Calculated properties

Q: What does LAK on r²SCAN geometries give for a Zn atom (bonded to 6 O; 3.89 Å from the defect) at interstitial H (charge -1; as H on metal; nearest metals In at 1.8 Å, In at 2.0 Å, Ga at 2.7 Å, Zn at 2.7 Å and Zn at 3.0 Å) in amorphous InGaZnO₄ (remark: such values missed their lab check; a learned potential made the glass; usually not the lowest form at this charge; includes a lasting rearrangement of the glass; the sign means little, as η is near 1)?
A: The nuclear quadrupole coupling constant C_Q of ⁶⁷Zn is -17.3 MHz.